According to PET-OMAD-S (machine-learned potential), NbWVC3 (niobium tungsten vanadium carbide) (space group Cm) has a formation energy per atom of -0.25 eV atom⁻¹.